Simulation summary

reaction GeH3(NH2)(g) + e⁻ → GeH3⁻(g) + NH2(g) by B2GP-PLYP-D3(BJ)//ωB97X-D3(BJ) (remark: not checked against measurements) -> thermochemical threshold Eth(0 K) 2.01 eV
dissociative attachment of a free electron to SiCl2(PH3) (gas phase, products SiCl(PH3)⁻ and Cl) by B2GP-PLYP-D3(BJ)//ωB97X-D3(BJ) (remark: not checked against measurements; a ground state's spin is unsure) -> thermochemical threshold Eth(0 K) 3.33 eV
gas-phase dissociative ionization e⁻ + Rh(hfac)(C2H4)2 → Rh(hfac)(C2H4) + C2H4⁺ + 2 e⁻, hfac: hexafluoroacetylacetonato by ωB97M-V//ωB97X-D3(BJ) (remark: not checked against measurements) -> thermochemical threshold Eth(0 K) 11.91 eV
dissociative electron attachment to gas-phase C2F5 forming CF2⁻ and CF3, parent molecule: pentafluoroethyl radical by CCSD(T)//ωB97X-D3(BJ) (remark: not checked against measurements) -> thermochemical threshold Eth(0 K) 2.23 eV
gas-phase dissociative ionization e⁻ + ScEtCl2 → ScCl2⁺ + C2H5 + 2 e⁻ by B2GP-PLYP-D3(BJ)//ωB97X-D3(BJ) (remark: not checked against measurements) -> thermochemical threshold Eth(0 K) 10.02 eV
gas-phase dissociative electron attachment e⁻ + BEt2 → BEt + C2H5⁻ by B2GP-PLYP-D3(BJ)//ωB97X-D3(BJ) (remark: not checked against measurements) -> thermochemical threshold Eth(0 K) 3.45 eV
gas-phase dissociative ionization e⁻ + GaCl2(OMe) → GaCl(OMe)⁺ + Cl + 2 e⁻ by PBE0-D3(BJ)//ωB97X-D3(BJ) (remark: not checked against measurements) -> thermochemical threshold Eth(0 K) 11.95 eV
gas-phase dissociative electron attachment e⁻ + BH(OEt) → B(OEt) + H⁻ by B2GP-PLYP-D3(BJ)//ωB97X-D3(BJ) (remark: not checked against measurements) -> thermochemical threshold Eth(0 K) 1.89 eV